Calculated properties

At the transition-state theory on PBEsol level, an isolated Ir adatom at the A step of stepped Rh(111) (square microfacet) (remark: the same calculation in r2SCAN+rVV10 missed its lab check on barriers; the adatom is metastable, as it's lower once it enters or rearranges the surface) shows a rate per path of descending the step by a hop (25 °C) of 0.15 s⁻¹, a rate per path of descending the step by a hop (100 °C) of 66 s⁻¹, a rate per path of descending the step by a hop (250 °C) of 66000 s⁻¹ and a rate per path of descending the step by a hop (400 °C) of 3e+06 s⁻¹.
At the r2SCAN level, an O atom (neighbours Ga at 1.84 Å (which has 4 O), Ga at 1.87 Å (4 O), Ga at 1.88 Å (4 O); 2.75 Å from the defect) at interstitial H (charge -1; as H on metal; nearest metals Ga at 1.8 Å, Zn at 1.9 Å, In at 2.0 Å, Ga at 3.3 Å and Zn at 3.7 Å) in amorphous mixed oxide of indium, gallium and zinc in the atomic proportions 2:2:1 (remark: not checked against measurements; a learned potential made the glass; usually not the lowest form at this charge; without the cell's charged background, about 0.2 eV higher per unit of positive charge; with the core hole its sign may differ) shows an initial-state O 1s binding-energy shift (relative to its element's mean in the defect-free film) of 0.52 eV and an initial-state O 1s binding-energy shift (relative to the same atom without the defect) of -0.37 eV.